Formula, Symmetry, Case, Theory, ΔEf [eV/atom]
Be2Zn3SeSTe3, "Pm, monoclinic", -, GGA-PBE, -0.50
α-MgCl2, R-3m, "sheet, 1 layer", DFT-LDA, -1.97
Ag3LiCd2, "P-3m1, trigonal", -, GGA-PBEsol, -0.14
Sn2S3Se, "Cm, monoclinic", -, PBE+D3(BJ), -0.48